crystal & symmetry & case & method & remark & result \\
\hline
TaV$_{2}$N$_{3}$ & R32 & - & DFT (r2SCAN) & - & volume 9.3 Å³ per atom \\
C$_{3}$H$_{3}$IO$_{2}$ & Cmce & external pressure of 1.5 GPa & vdW-DF-cx & - & computed band gap 2.35 eV \\
Cu$_{2}$GaInO$_{4}$ & P$\bar{3}$m1 & - & DFT (PBEsol) & doubtful & hole mass (harmonic mean over directions) 2.884 m_e \\
LiNbPtZn & F$\bar{4}$3m & - & DFT (r2SCAN) & - & hole mass (harmonic mean over directions) 0.234 m_e; shear modulus (Hill average) 75.41 GPa; Young's modulus (Hill average) 195.8 GPa; elastic constant C11 210.5 GPa; elastic constant C12 137.3 GPa \\
C$_{6}$Al$_{2}$Cl$_{10}$N$_{2}$S$_{4}$ & P$\bar{1}$ & under uniaxial strain of -2% in the [001] direction & DFT (LDA) & doubtful & hole mass (harmonic mean over directions) 2.416 m_e \\
TaNb$_{2}$Ni$_{2}$Al$_{7}$ & Cm & (100) in-plane biaxial strain of +2%, no out-of-plane cell relaxation & DFT (r2SCAN) & - & density of states within about 0.4 eV of the Fermi level 0.600 states/eV per atom; energy relative to the unstrained cell 12.22 meV/atom; mean in-plane stress, positive in tension 6.372 GPa \\
Sn$_{3}$Pb$_{5}$O$_{8}$ & I4mm & - & PBEsol+D3(BJ) & doubtful: it includes the strain energy of another functional's geometry & formation energy -1.23 eV per atom \\
Ca$_{5}$Au$_{4}$Tl & P4/mmm & - & DFT (PBEsol) & - & computed band gap 0.00 eV \\